DFT results

r²SCAN gives a Ga atom (bonded to 4 O at 1.84 to 1.89 Å) (the lower in coupling of 2 such) in amorphous ternary oxide containing gallium and zinc in a mole ratio of 2 to 1 (undefected host, quenched structure no. 5) (remark: such values missed their lab check; a learned potential made the glass) a NQCC C_Q for Ga-71 of -16.5 MHz and an electric-field-gradient (EFG) asymmetry η of 0.88.